Simulation summary

Within DFT (PBEsol), tetragonal BaAl2Po4 (I422) is found to have a mean electron mass of 0.24 electron masses. the tetragonal WNi2Cu (110) surface (P4/mmm) (7.5 Å film) was studied in WC, where its work function equals 4.76 eV.